First-principles data

At the r2SCAN+SOC level, NbPtGe (Pnma) shows a N(E) within ~0.4 eV of E_F of 0.555 states/eV per atom.

At the DFT-LDA level, VCr2(010) (Cmcm) (6.1 Å slab) shows a N(E) within ~0.2 eV of E_F of 1.099 states/eV per atom.